* gaseous RuCl2(CO)3, name: tricarbonyldichlororuthenium: ωB97M-V without VV10//ωB97X-D3(BJ) permanent dipole moment (PDM) 5.35 D